Relaxed structures from a DFT study of the aqueous cleavage of the Ti-N bond of Ti(OH)3-NHTi(OH)3 (a cluster model of the oxidised surface of a nitride of Ti) by H2O2 (keeping its O-O bond); 3 further explicit waters

They can include metastable forms and fragments. Learned potentials proposed many of the starting structures.

An intermediate (15 H, 1 N, 11 O and 2 Ti atoms, singlet), relaxed in B3LYP-D4 in a continuum of water:
29
pbc="F F F"
O 1.804 -1.077 -1.744
Ti 2.228 -0.527 0.058
O 2.503 1.312 -0.414
O 3.671 -0.971 0.772
N 0.644 -0.015 1.334
Ti -1.42 -0.222 0.699
O -3.084 -0.216 -0.729
O -0.582 0.086 -1.338
O -1.506 1.922 0.515
O -1.665 -0.14 2.547
O -2.914 -0.182 1.833
O 0.382 2.629 -1.166
O 1.416 -2.569 0.513
O -1.163 -2.056 0.404
H 1.886 -2.008 -1.995
H 3.297 1.771 -0.106
H -3.881 -0.724 -0.509
H 0.706 -0.539 2.211
H -2.82 -0.475 -1.627
H -0.3 1.008 -1.537
H -1.553 2.403 1.356
H -0.807 2.366 -0.043
H 0.536 3.405 -1.725
H -1.655 -2.512 -0.296
H 1.275 2.249 -0.899
H 0.418 -2.521 0.48
H 1.641 -2.888 1.4
H 0.747 0.965 1.609
H 0.199 -0.474 -1.603

An intermediate (15 H, 1 N, 11 O and 2 Ti atoms, singlet), relaxed in B3LYP-D4 in a continuum of water:
29
pbc="F F F"
O -1.009 -2.007 -1.253
Ti 0.573 -0.93 -1.446
O 1.744 -2.017 -1.844
O -1.069 0.893 -1.33
N 0.786 -0.726 0.631
Ti -0.73 -0.339 2.176
O -0.742 1.399 1.241
O -2.064 0.287 3.312
O 0.571 -0.562 3.461
O -2.106 -1.368 0.925
O -1.348 -2.125 1.916
O 1.376 2.652 0.206
O 1.797 0.843 -1.653
O 0.079 -0.46 -3.572
H -1.695 -1.662 0.017
H -0.936 -2.966 -1.369
H -0.796 1.677 -1.83
H 1.501 -0.009 0.791
H -1.358 2.047 1.613
H -1.028 1.166 -0.369
H 1.41 -1.032 3.341
H 0.613 2.216 0.68
H 0.193 -1.205 -4.184
H -0.815 -0.118 -3.735
H 2.092 2.705 0.856
H 1.693 1.568 -0.959
H 2.747 0.671 -1.738
H 1.224 -1.598 0.944
H -2.703 1 3.174

An intermediate (15 H, 1 N, 11 O and 2 Ti atoms, singlet), relaxed in B3LYP-D4 in a continuum of water:
29
pbc="F F F"
O 3.521 -1.643 -1.005
Ti 2.044 -0.908 -0.87
O 1.798 0.569 -2.072
O 0.74 -1.986 -1.824
N 1.062 -1.594 0.928
Ti -0.766 -0.689 1.347
O -0.031 0.98 1.067
O -2.741 0.296 1.339
O -0.884 -1.024 3.118
O -1.376 -1.061 -0.753
O -1.635 -2.008 0.317
O 2.611 0.672 0.562
O -0.26 2.124 -1.394
O -2.955 1.766 -0.877
H -0.582 -1.49 -1.261
H 2.562 1.077 -2.383
H 0.807 -2.952 -1.798
H 1.688 -1.436 1.723
H -0.165 1.482 0.223
H -2.874 0.842 0.508
H -0.654 -0.473 3.883
H 3.164 0.398 1.311
H -2.02 1.861 -1.174
H -3.403 1.287 -1.591
H 1.747 0.969 0.948
H 0.512 1.579 -1.727
H 0.005 3.051 -1.494
H 0.929 -2.607 0.874
H -2.842 0.92 2.075

An intermediate (15 H, 1 N, 11 O and 2 Ti atoms, singlet), relaxed in B3LYP-D4 in a continuum of water:
29
pbc="F F F"
O -3.323 -0.012 1.758
Ti -1.719 -0.174 1.379
O -1.088 1.906 1.153
O -0.67 -0.103 3.001
N -1.666 0.129 -0.765
Ti 0.111 0.216 -1.807
O 0.683 1.723 -0.794
O -0.551 1.009 -3.309
O 0.116 -1.531 -2.372
O 1.062 -2.181 0.164
O 1.153 -0.769 -0.068
O 2.212 0.294 -2.618
O -1.361 -2.039 1.068
O 1.814 0.222 2.211
H 0.5 -2.226 -1.807
H -0.696 2.269 1.962
H -1.019 0.333 3.791
H -2.189 0.987 -0.966
H 1.545 1.786 -0.356
H -0.686 1.967 -3.394
H 1.459 -0.37 0.822
H 2.662 -0.565 -2.672
H 0.916 0.122 2.65
H 2.415 -0.359 2.702
H 2.833 0.889 -2.166
H 0.112 -2.259 0.519
H -2.023 -2.604 0.644
H -2.222 -0.627 -1.175
H -0.38 1.967 0.444

The products' complex (15 H, 1 N, 11 O and 2 Ti atoms, singlet), relaxed in B3LYP-D4 in a continuum of water:
29
pbc="F F F"
O -0.146 0.039 3.431
Ti 0.558 -0.093 1.742
O -0.644 -1.224 0.932
O 1.972 -1.209 2.055
N 1.838 1.666 2.247
Ti -1.485 0.112 -2.425
O 0.035 1.248 -2.274
O -0.712 -1.508 -2.781
O -2.494 0.454 -3.919
O -2.291 0.989 -0.903
O -2.492 -0.467 -0.903
O -0.616 1.553 0.993
O 1.488 0.294 -0.234
O 0.49 -2.999 -0.804
H -1.094 -0.061 3.609
H -1.385 -0.976 0.319
H 2.724 -1.385 1.47
H 1.293 2.5 2.478
H 1.864 -0.516 -0.613
H -0.301 -2.118 -2.12
H -2.946 1.304 -4.045
H 0.932 0.691 -0.966
H 0.123 -3.882 -0.653
H 2.455 1.917 1.471
H -1.295 1.349 0.269
H 0.114 -2.434 -0.083
H 0.653 1.221 -3.022
H 2.435 1.467 3.054
H -1.073 2.071 1.673

The reactants' complex (15 H, 1 N, 11 O and 2 Ti atoms, singlet), relaxed in B3LYP-D4 in a continuum of water:
29
pbc="F F F"
O 1.144 1.41 -1.412
Ti 0.838 -0.452 -1.636
O -0.346 -2.256 -1.449
O 2.154 -1.036 -2.432
N 1.295 -0.903 0.385
Ti -0.112 -0.633 1.963
O 1.197 1.075 2.43
O 0.291 -1.542 3.286
O -1.457 0.699 2.366
O 0.244 2.824 0.591
O -1.182 2.59 0.582
O -1.536 0.307 -1.039
O -0.355 -0.154 -3.449
O -1.306 -1.741 0.891
H 1.963 1.798 -1.756
H 0.16 -3.08 -1.508
H -1.309 1.921 1.334
H 2.169 -0.413 0.595
H 2.161 0.974 2.394
H -1.496 1.042 3.271
H -1.829 -0.333 -0.359
H 0.57 2.297 -0.212
H 1.545 -1.898 0.403
H 0.965 1.828 1.826
H -1.478 1.168 -0.571
H -1.286 -0.026 -3.194
H -0.343 -0.859 -4.116
H -0.778 -2.237 -0.531
H -1.882 -2.37 1.347
